tetragonal LiMgAlH6 (space group P42nm) by r²SCAN => average net Bader charge per Li atom 0.88 e, average net Bader charge per Mg atom 1.68 e, average net Bader charge per Al atom 2.38 e, average net Bader charge per H atom -0.82 e
tetragonal Ba2Zn3Al4Sn (space group P-4m2) by r²SCAN => elastic stiffness C11 88.1 GPa, elastic stiffness C12 27.1 GPa, elastic stiffness C13 39.1 GPa, elastic stiffness C33 84.8 GPa, elastic stiffness C44 36.7 GPa, elastic stiffness C66 34.4 GPa
LiCu2P2 (space group I4/mmm) by r²SCAN => elastic stiffness C11 172 GPa, elastic stiffness C12 36.4 GPa, elastic stiffness C13 68.8 GPa, elastic stiffness C33 224 GPa, elastic stiffness C44 44.9 GPa, elastic stiffness C66 14.4 GPa
tetragonal SrHfRh (space group P4/nmm) by r²SCAN => real part of the relative permittivity at 633 nm 1.4, absorptive part ε2 of the complex permittivity for 633 nm light 17
ZrPd5Pt2 (space group Pbam) by r²SCAN => product of resistivity and electron mean free path along the least favourable axis 17.9 ×10⁻¹⁶ Ω m²
orthorhombic Mg5PdPt6 (space group Immm) by r²SCAN => free-carrier plasma energy without interband screening 5.19 eV, unscreened plasma energy (minimum over polarisation directions) 4.77 eV, lowest plasmon energy 16.35 eV, plasmonic figure of merit −ε′/ε″ at 633 nm 0.37, solar absorptance of an opaque sample 33 %, luminous transmittance T_lum for a 10 nm thin film 26 %
tetragonal Ga7Sn (space group I4/mmm), recoil-free γ-ray resonance absorption by tin-119 by r²SCAN => Sn IS vs. CaSnO3 or SnO2 2.63 mm/s, quadrupole splitting ΔEQ of Sn -0.73 mm/s, Vzz(Sn) 8.81 ×10²¹ V/m², electric field gradient asymmetry η at the tin nucleus 0.00
orthorhombic KBaNbS4 (space group Pnma) by r2SCAN+rVV10 => volumetric mass density 3.30 g/cm3
tetragonal La2Sc4Si3O2 (space group I4/mmm) by r²SCAN => absorptive part ε2 of the interband dielectric function averaged from 800 to 2500 nm 17
triclinic KHSeO3 (space group P-1) by r²SCAN => Pugh ratio (K/G) 1.61, speed of sound (longitudinal) 3.69 km s⁻¹, transverse wave speed cT 2.15 km s⁻¹, Debye-averaged speed of sound 2.39 km s⁻¹, Debye temp. 293 K, glass limit of κ_lat 0.76 W m⁻¹ K⁻¹
monoclinic K3Y2ScSe6 (space group C2/m) by r2SCAN+rVV10 => average net Bader charge per K atom 0.79 e, average net Bader charge per Y atom 1.97 e, average net Bader charge per Sc atom 1.84 e, average net Bader charge per Se atom -1.36 e
Zr2Au2In (space group P4/mbm) by r²SCAN => product of resistivity and electron mean free path along the least favourable axis 28.9 ×10⁻¹⁶ Ω m²